First-principles data

With r2SCAN meta-GGA, we obtain for Zr4NiZn3 (P4/mmm) a mean Bader basin volume (Zr) of 16.3 Å³, a mean Bader basin volume (Ni) of 18.9 Å³ and a mean Bader basin volume (Zn) of 19.6 Å³. With r2SCAN meta-GGA, we obtain for ScPdAgAl (F-43m) a mean Bader basin volume (Sc) of 10.4 Å³, a mean Bader basin volume (Pd) of 23.3 Å³, a mean Bader basin volume (Ag) of 21.4 Å³ and a mean Bader basin volume (Al) of 12.0 Å³. With r2SCAN meta-GGA, we obtain for YPd2Ga (R-3m) a mean Bader basin volume (Y) of 15.1 Å³, a mean Bader basin volume (Pd) of 21.8 Å³ and a mean Bader basin volume (Ga) of 16.1 Å³. With r²SCAN+rVV10, we obtain for Cs8O3Cl2 (C2/m) a mean Bader basin volume (Cs) of 39.7 Å³, a mean Bader basin volume (O) of 19.6 Å³ and a mean Bader basin volume (Cl) of 39.7 Å³. Calculations on monoclinic chromium tungsten oxide CrWO4 (Pc) with r²SCAN+U yield a mean Bader basin volume (Cr) of 7.8 Å³, a mean Bader basin volume (W) of 9.6 Å³ and a mean Bader basin volume (O) of 11.6 Å³. Calculations on orthorhombic bismuth magnesium vanadium oxide BiMg2VO6 (Pnma) with r2SCAN meta-GGA yield a mean Bader basin volume (Bi) of 21.1 Å³, a mean Bader basin volume (Mg) of 5.0 Å³, a mean Bader basin volume (V) of 7.4 Å³ and a mean Bader basin volume (O) of 15.6 Å³. Calculations on triclinic C16H19ClO2S (P-1) with r²SCAN+rVV10 yield a mean Bader basin volume (C) of 9.2 Å³, a mean Bader basin volume (H) of 6.7 Å³, a mean Bader basin volume (O) of 16.0 Å³, a mean Bader basin volume (S) of 16.6 Å³ and a mean Bader basin volume (Cl) of 30.4 Å³. With r²SCAN+U+rVV10, we obtain for Cs2MgNiBr6 (R-3m) a mean Bader basin volume (Cs) of 36.4 Å³, a mean Bader basin volume (Mg) of 5.9 Å³, a mean Bader basin volume (Ni) of 11.3 Å³ and a mean Bader basin volume (Br) of 35.2 Å³.